Simulation summary

Pa2Pb3O8 in I4/mmm by r²SCAN → V/N 16 Å³/atom
Mn3LiTe4 in P-3m1 by r²SCAN → density 5.80 g/cc, energy of cohesion 3.17 eV atom⁻¹, N(EF) 0.40 per eV per atom
FeCa2BaTe4Br in I4/mcm by GGA-PBE → largest site-resolved magnetic moment 3.29 μB, magnetisation μ0M 0.00 T, ferromagnetic stabilization energy relative to the lowest competing magnetic order -115.2 meV per magnetic atom
K2Li3InTe4 in Ibam by HSEsol → V/N 30 Å³/atom
Mo2KAsTe in P-6m2 by r2SCAN+rVV10 → bulk modulus B0 27 GPa
MnU2O6 in Immm by r2SCAN+U → largest site-resolved magnetic moment 4.36 μB, magnetisation μ0M 0.00 T, ferromagnetic stabilization energy relative to the lowest competing magnetic order -2.3 meV per magnetic atom
LiNaCs3F5 in Cm by r2SCAN0 → V/N 21 Å³/atom
Y3SiTe6 in P-1 by r2SCAN+rVV10 → net magnetic moment μ 0.0 μB/atom